| formula | case | theory | average DOS within approximately ±0.4 eV of the Fermi level [states/eV per atom] |
|---|---|---|---|
| Lu2Ir2O7 pyrochlore | oxygen-site nitrogen (next to 4 Lu), 1 in 28 | r²SCAN+D3(BJ) | 0.433 |